Sb on Ge's site in Bi4Ge3O12 (space group I-43d) (in the growth that favours it most) was studied in r²SCAN with HSE06 band edges, where its energy of defect formation with the Fermi level at the gap centre equals 1.36 eV.